Calculated properties

We ran r²SCAN on B₆Ni₃Y₂ (Cmmm) and found that its d ln μ/d ln V of the magnetic moment μ is 4.07 and its bulk modulus is 195 GPa. When FeTi5N6 (C2/m) is calculated with r²SCAN, the d ln μ/d ln V of the magnetic moment μ is 0.19 and the bulk modulus is 284 GPa.